Calculated properties

HSE gives the Au(Al) defect in α-alumina (net spin moment: 1 μB for charge -1, 0 μB for charge -2) a mass-weighted lattice relaxation ΔQ between the -1 and -2 charge states of 6.34 amu^½ Å and a maximum atomic displacement between charge states -1 and -2 of 0.43 Å.
HSE gives near-interface V_Al, SiO2 on the polar faces of Al0.25Ga0.75N (Al0.25Ga0.75N (000-1) N-face against SiO2, interface 2, 1.4 Å into Al0.25Ga0.75N, site bonded to 4 N) (remark: one site in one model; this method missed its lab check) a Fermi contact coupling of 14N at the atom carrying the most spin, charge state +2 of 24.5 MHz.
r²SCAN predicts that an O atom (bonded to 3 In and 1 Ga; to 3 In without the defect; 2.69 Å from the defect) at an O vacancy holding one H (charge -1; as H on metal; the missing O was bonded to 3 In and 1 Ga; nearest metals Ga at 1.9 Å, In at 2.4 Å, In at 2.6 Å, In at 2.7 Å and In at 3.1 Å) in amorphous In-Ga-O with In:Ga = 1:1 (remark: such values missed their lab check; a learned potential made the glass; it may ionize in a larger cell; metals trap two of the electrons, and in HSE06 such forms are almost never as stable as charge +1; includes a lasting rearrangement of the glass) has a ¹⁷O quadrupole coupling C_Q (eQV_zz/h) of -1.63 MHz and an EFG asymmetry parameter η of 0.66.
HISS gives oxygen interstitial near the heterointerface of an amorphous Al2O3 film on amorphous In3GaZn2O8 (interface 2, 2.6 Å into a-In3GaZn2O8, charge +1: bonded to 1 O + 1 Zn, charge -2: bonded to 1 Ga + 1 In + 1 Zn) (remark: one site in one model; not converged with the cell's size; the same calculation in HSE06 missed its lab check) a +1/0 CTL referenced to the VBM of amorphous In3GaZn2O8 of 1.49 eV.
transition-state theory on RPBE-D3(0) on r²SCAN+rVV10 geometries predicts that one Br atom on free-standing monolayer h-BN, single B vacancy with 3 rim atoms replaced by O (remark: not checked against measurements; bonds of the sheet break open; the atom probably desorbs more easily than it passes; rough, by a factor of ten or more; no tunnelling) has a log₁₀(k/s⁻¹) for through-sheet barrier crossing from the landing site at 25 °C of -68.4 and a log₁₀(k/s⁻¹) for through-sheet barrier crossing from the landing site at 400 °C of -24.2.
PBEsol ΔSCF on r²SCAN+rVV10 geometries gives a C atom (bonded to 3 H and N, and to Ti of the surface; one of 2 alike) of intact adsorbed Ta(NMe2)5 on pristine C54 TiSi2(001) (adsorption density 0.64 nm⁻²) (remark: its lab check passed, but had no case like this; the thin slab distorts; the surface is metastable, as it has a lower form; at best metastable, as a reacted form is lower) a binding energy of the C 1s photoemission line (zero at the Fermi level, calibrated using one measured line) of 285.78 eV.
a collision-limit estimate on r²SCAN-D4//PBE0-D3(BJ) predicts that the gas-phase reaction HfF(OMe)3 → HfF(OMe)2 + OMe (remark: not checked against measurements) has a common logarithm of an upper bound on the high-pressure-limit rate constant in s⁻¹ at 200 °C of -31.9, a common logarithm of an upper bound on the high-pressure-limit rate constant in s⁻¹ at 300 °C of -22.9 and a common logarithm of an upper bound on the high-pressure-limit rate constant in s⁻¹ at 400 °C of -16.5.
PBEsol on rescaled r²SCAN geometries predicts that one additional Cl atom incorporated in an amorphous Ta50N32O18 matrix (in one cell, at the highest saddle of the easiest endless path, with nearby atoms Ta 2.32, Ta 2.43, N 2.53, N 2.54, Ta 2.68, Ta 2.78 Å away, without zero-point energy) (remark: not checked against measurements; for H in metallic glasses such barriers are mostly above the measured ones; a learned potential made the glass) has a permeability activation energy E_Φ per atom referenced to Cl2(g) of 2.50 eV.
r²SCAN+rVV10 gives monolayer Ga2Se3 in the α-In2Se3 structure (under -4% biaxial strain, uniform switching at fixed cell, starting from the lower metal fourfold and the upper sixfold, s measured as path length over all atoms) (remark: not checked against measurements) an energy relative to the start at s = 0.3 Å of 6.1 meV per 5-atom cell, an energy relative to the start at s = 0.61 Å of 22.0 meV per 5-atom cell, an energy relative to the start at s = 0.92 Å of 48.5 meV per 5-atom cell, an energy relative to the start at s = 1.22 Å of 76.9 meV per 5-atom cell, an energy relative to the start at s = 1.52 Å of 98.0 meV per 5-atom cell and an energy relative to the start at s = 1.8 Å of 100.1 meV per 5-atom cell.
HSE gives F(O)–Ge(Zr) in monoclinic zirconia (charge 0, spin 1/2, on the O site with 3 Zr at a mean 2.09 Å, about C1 symmetry, nucleus: O with 1 Ge at 1.92 Å and 2 Zr at 2.09 to 2.11 Å, 1.92 Å from the atom with the most spin) (remark: this charge is never the stable one) a net p-electron spin within the atom's projector augmented-wave sphere of 0.064 electrons.
r²SCAN+rVV10 gives the band of the Si-O stretch of O bonded to Hf and Si (mixed with the Hf-O stretch of O bonded to Hf and Si; one mode per cell) at the reacting site before the step O-HfI3* + H2S → O-HfI2(SH)* + HI (earlier: HfI4 binds at O-H and loses I as HI) on α-cristobalite SiO2(101) with 4.9 single silanols per nm² (1.6 nm² cell) (remark: such values missed their lab check in r2SCAN+rVV10) a vibrational frequency in the harmonic approximation of 1018 1/cm and a harmonic freq. (deuterated, H → D) of 1019 1/cm.
r²SCAN on HSE06 geometries predicts that Ca(Al)–S(N) in wurtzite aluminum nitride (charge +1, spin 1/2, about Cs symmetry, nucleus: N with 3 Al at 1.83 to 1.85 Å and 1 Ca at 2.16 Å, 3.78 Å from the atom with the most spin, mean of 2 alike) has a ¹⁴N nuclear quadrupole coupling constant of -0.97 MHz and a ∫(ρ↑ − ρ↓) dV over the atom's Voronoi cell of 0.044 electrons.
ωB97M-V/SMD//B3LYP-D4 gives SiH2(OH)-SiH3 + H2O2 + F⁻ in water, oxidation at the Si-Si bond (cluster model of silicon) (microsolvated by 3 additional waters, 1 M etchant with its components preassociated, oxidation via a stepwise route) (remark: this method missed its lab check) an electronic energy change on forming the reactant complex from the isolated reactants of -38.6 kJ mol⁻¹, an electronic energy ΔE of the first intermediate (an adduct) with the separated reactants as zero of -3.7 kJ mol⁻¹, an electronic energy of the second transition state (2 hydrogen transfers) with respect to the isolated reactants of 13.6 kJ mol⁻¹, an electronic energy of the second intermediate (adduct) relative to the isolated reactants of -9.0 kJ mol⁻¹, an electronic energy of the third transition state relative to the separated reactants (Si-O forms, Si-Si breaks, O-O breaks and H transfer) of 28.8 kJ/mol and an electronic energy ΔE of the product complex referenced to the free reactants of -580.9 kJ mol⁻¹.
LAK on r²SCAN geometries predicts that a Ga atom (bonded to 4 O at 1.80 to 1.90 Å) in amorphous In-Ga-O with In:Ga = 1:5 (non-defective cell, melt-quench realization 7) (remark: such values missed their lab check; a learned potential made the glass) has a nuclear quadrupole coupling constant C_Q of ⁷¹Ga of -19.0 MHz.
LC-ωPBE gives a threefold-coordinated Si atom with one dangling bond and three C neighbours, near the interface between SiO2 and the polar (0001) and (000-1) faces of 4H-SiC (model no. 3) (0.6 Å into the 4H-SiC from interface 1, the Si face, (0001), of 4H-SiC against SiO2, total charge 0, reaction: Si• + NH3 → Si-NH2 + H) (remark: one path at one site in one model; the dangling bond's spin starts on another atom; the bonds that change differ from those named; the released atom ends up bonded, not free; not checked against measurements) a forward energy barrier of 0.80 eV, a reverse activation energy of 2.10 eV and an energy of the final state relative to the initial state of -1.30 eV.
PBE0-D3(BJ)/SMD//B3LYP-D4 predicts that the aqueous cleavage of the Sn-O bond of Sn(OH)3-OIn(OH)2(H2O) (a cluster model of an oxide of In, Ga, Zn or Sn, such as IGZO or ITO) by water (3 further explicit waters, in pure water, hydrolysis) (remark: this method missed its lab check; includes the metal's uptake of water; the metal may hold too few waters; forms with a further bridge, which can be much lower, were left out) has a transition-state Gibbs energy with respect to the separated reactants (Sn–O scission, 25 °C) of -35.1 kJ mol⁻¹ and a G(product complex) − G(separated reactants) at 25 °C of -52.3 kJ mol⁻¹.
TASK predicts that Ga-site W with added H close to the a-SiO2/a-InGaZnO4 interface (0.3 Å deep in a-InGaZnO4, measured from interface 1) (remark: one site in one model; a metastable level in HSE06; the glass itself may hold the carrier; the passivant doesn't stay bonded at the defect; includes a wider rearrangement of the stack; not checked against measurements) has a +1/0 CTL referenced to the VBM of amorphous InGaZnO4 of 2.38 eV.
r²SCAN predicts that an O atom (neighbours Ga at 1.88 Å (which has 4 O), Ga at 1.95 Å (5 O), Ga at 1.96 Å (4 O); 3.83 Å from the defect) at an O vacancy holding one H (charge +1; as H on metal; the missing O was bonded to 2 Ga and 1 Zn; nearest metals Ga at 1.7 Å, Ga at 2.2 Å, Zn at 2.7 Å, Ga at 2.9 Å and Ga at 3.5 Å) in non-crystalline In–Ga–Zn oxide with [In]:[Ga]:[Zn] = 1:4:1 (remark: not checked against measurements; a learned potential made the glass; without the cell's charged background, about 0.2 eV higher per unit of positive charge; with the core hole its sign may differ) has an initial-state O 1s core-level binding energy shift relative to the O average in the defect-free film of 0.74 eV and a defect-induced initial-state shift in the O 1s binding energy of the same atom of 0.90 eV.
r²SCAN with semicore states predicts that a Ga atom (bonded to 4 O at 1.83 to 1.90 Å) in amorphous Ga-Zn-O with Ga:Zn = 1:1 (non-defective cell, melt-quench realization 8) (remark: such values missed their lab check; a learned potential made the glass; the sign means little, as η is near 1) has a nuclear quadrupole coupling constant C_Q of ⁷¹Ga of 14.8 MHz.
binary-encounter-Bethe (BEB) theory on G0W0 levels//ωB97X-D3(BJ) predicts that gaseous HfF4 (name: hafnium tetrafluoride) (remark: not checked against measurements) has a Maxwellian electron-impact ionization rate coefficient at T_e = 2 eV of 1.9e-17 m³/s, a Maxwellian electron-impact ionization rate coefficient at T_e = 3 eV of 3.6e-16 m³/s, a Maxwellian electron-impact ionization rate coefficient at T_e = 5 eV of 4.3e-15 m³/s and a Maxwellian electron-impact ionization rate coefficient at T_e = 10 eV of 3.4e-14 m³/s.
harmonic transition-state theory on rev-vdW-DF2 predicts that the reaction Ru(tmm)* → Ru* + tmm* on Al/Ru-terminated RuAl(110) (tmm: trimethylenemethane) (remark: this method missed its lab check on barriers) has a 200 °C forward rate constant, log10(k/s⁻¹) of 3.6, a 300 °C forward rate constant, log10(k/s⁻¹) of 5.2, a 400 °C forward rate constant, log10(k/s⁻¹) of 6.4 and a log10 of the reverse reaction rate per site in s⁻¹ at unit coverages and 300 °C of 8.8.
HSE06-D3(BJ)//r²SCAN+rVV10 predicts that the reaction In* + 3 F* + 3 H2O(g) → In vacancy + In(OH)3(g) + 3 HF(g) at a top In atom (originally bonded to 6 F) on InF3(01-12) slab (A = 1.17 nm² per surface cell) (remark: r2SCAN+rVV10 missed its lab check on which materials etch) has an overall reaction energy per atom removed of 5.66 eV.
r²SCAN gives an O atom (bonded to 4 In; 2.84 Å from the defect) at two interstitial H from a split H2 (charge 0; as one H on metal and a hydroxyl; the metals nearest to either H are In at 1.7 Å, In at 2.7 Å, In at 2.8 Å, In at 2.9 Å and In at 3.2 Å) in In2O3 (amorphous) (remark: not checked against measurements; a learned potential made the glass; includes a lasting rearrangement of the glass; with the core hole its sign may differ) an initial-state O 1s core-level binding energy shift relative to the O average in the defect-free film of 0.65 eV and a defect-induced initial-state shift in the O 1s binding energy of the same atom of 0.14 eV.
transition-state theory on rev-vdW-DF2//r²SCAN+rVV10 predicts that the reaction O-H* + Si3H8 → O-SiH2(SiH3)* + SiH4 (first ligand exchange) on hydroxylated monoclinic HfO2(-111), with 2.3 terminal OH and 2.3 bridging OH per nm² (1.31 nm² cell) (remark: r2SCAN+rVV10 missed its lab check on barriers) has a base-10 logarithm of the forward reaction rate constant (s⁻¹) from the adsorbed complex at 300 °C of 5.0 and a base-10 logarithm of the forward reaction rate constant (s⁻¹) from the adsorbed complex at 400 °C of 6.1.